First-principles data

According to GFN1-xTB (tight binding), CuPt-ordered Ga2PAs (R3m) (+3% strain applied along the [0001] axis) has an average volume per atom of 23.6 Å^3/atom. At the PBE level, Hf2S3Se (P3m1) (remark: doubtful: it includes the strain energy of another functional's geometry) shows a formation energy per atom of -1.58 eV per atom. According to r2SCAN, Zr2NO (R-3m) has a density of states N(E) averaged over approximately E_F ± 0.2 eV of 0.366 states/eV per atom and an average Fermi velocity of 7.386 10⁵ m/s. According to PBEsol, InGa2Al2As5 (I-4m2) has a directionally averaged hole effective mass (harmonic mean) of 0.113 mₑ. According to PBE, RbNiF3 (P63/mmc) has a net magnetic moment μ of 0.40 μ_B/atom. Experimentally, RbNiF3 (6H, P63/mmc) has a saturation moment per atom of 0.152 μB. At the PBEsol level, TiMo (Cmmm) ([100], [010] shear strain component = +3.38%) shows a min. optical phonon freq. at Γ (imag. as negative) of 174.5 cm-1. According to PET-OMat-S (machine-learned potential), MgTe (P63mc) (at 1.5 GPa) has an average volume per atom of 33.2 Å^3/atom. According to PBEsol, BiVO3 (R3m) has a density of states N(E) averaged over approximately E_F ± 0.2 eV of 0.617 states/eV per atom, an electron spin polarization in an energy window around E_F of 92.92 % and a maximum site-projected spin moment of 1.711 μ_B. According to PBEsol, a 2D sheet of HfVSe2Te2 has a density of states N(E) averaged over approximately E_F ± 0.2 eV of 0.536 states/eV per atom, an electron spin polarization in an energy window around E_F of 70.28 % and a maximum site-projected spin moment of 1.447 μ_B. At the rigid-ion Morse (force field) level, SrCaO2 (R-3m) (remark: without LO-TO splitting) shows a maximum zone-center phonon frequency (no LO-TO splitting) of 509 cm-1. According to PBEsol, Mg2TiGeO6 (R3) (+0.5% equibiaxial strain in (0001)) has an out-of-plane strain ε_⊥ for the (0001) orientation of -0.330 %. At the r2SCAN level, La2PbSnO6 (P4/mmm) (remark: doubtful) shows a density of states N(E) averaged over approximately E_F ± 0.2 eV of 0.637 states/eV per atom. At the PBEsol level, AgS (C2/c) (-2.4% biaxial strain in the (001) plane, other dimensions held) shows an avg. NN distance r_NN of 2.406 angstrom, a min. S–1NN distance of 2.406 angstrom and a longest S bond length in the first coordination shell of 2.469 angstrom. At the PBEsol level, Mn6RuPdN2 (P4/mmm) ((001) in-plane biaxial strain of +1.5%, no out-of-plane cell relaxation) (remark: doubtful) shows a density of states N(E) averaged over approximately E_F ± 0.2 eV of 0.798 states/eV per atom, an electron spin polarization in an energy window around E_F of 13.69 % and a maximum site-projected spin moment of 3.290 μ_B. At the PET-MAD-S 1.6 (machine-learned potential) level, CsRbPb2Sn2O7 (P3) shows an average volume per atom of 22.1 Å^3/atom. At the SevenNet-l3i5+D3(BJ) (machine-learned potential) level, Sn4S7Se (Pm) shows a bulk modulus K of 33 GPa. At the PBEsol level, YHfZr3AlN2 (P3m1) shows an average volume per atom of 17.4 Å^3/atom. At the HSE06 level, vacancy-ordered double perovskite Cs2PdI6 (-2% strain applied along the [110] axis) shows a calculated electronic band gap of 0.34 eV. At the PBEsol level, HfTaZr2Si4 (Pmmm) shows a ρ of 8.040 g/cm³, an avg. NN distance r_NN of 2.668 angstrom, an a-axis length of 3.797 angstrom, a b-axis lattice constant of 4.710 angstrom, a unit cell dimension c of 7.557 angstrom and a mean distance between the zirconium site and the 12 closest atoms of 2.908 angstrom. At the PBE level, rutile SnO2 (P42/mnm) (+3% biaxial strain in the (001) plane, other dimensions held) shows a min. optical phonon freq. at Γ (imag. as negative) of 127.0 cm-1. According to r2SCAN, TaNb2C3 (Immm) (+1% equibiaxial strain in (001)) has a density of states N(E) averaged over approximately E_F ± 0.2 eV of 0.328 states/eV per atom, an E_strained − E_unstrained of 4.516 meV atom⁻¹ and an average of the two in-plane principal stresses (tension taken as positive) of 6.388 GPa. According to PBEsol, SnZnO2 (P3m1) has an avg. NN distance r_NN of 2.062 angstrom, an a-axis length of 3.296 angstrom, a unit cell dimension c of 18.90 angstrom and a mean distance between the tin site and the 4 closest atoms of 2.336 angstrom. At the HSE06@PBE level, InGa2AlO6 (Cm) shows a calculated smallest direct gap of 3.810 eV. At the r2SCAN+D3(BJ) level, Mg2AsI (R3m) (remark: doubtful) shows a directionally averaged hole effective mass (harmonic mean) of 0.411 mₑ.